{"compound": "diffusion of the Si vacancy along the coincidence interface of B20 CoSi(001) with two sheets of graphene", "system": "matched at 4:15 surface cells, rotated by 15°, graphene strained by 0.8% and -3%", "method": "rev-vdW-DF2", "remark": "the same calculation in r2SCAN missed its lab check; an idealized interface; the defect probably lies lower away from the interface; not relaxed in its magnetic state; the interface was relaxed in a higher electronic state", "E_seg relative to the same defect in bulk CoSi (negative = bound) [eV]": -0.31}